Simulation summary

## Pt4 S5 Se5 Zr1 [Cm], 2D sheet, 2 monolayers
HISS+SOC results
calculated band gap: 1.53 eV

## alpha-Po, (111) face, 11.4 Å slab
HSE12s results
calculated band gap: 0.00 eV
observed: bulk Po (Pm-3m): band gap 0 eV (metallic, no gap)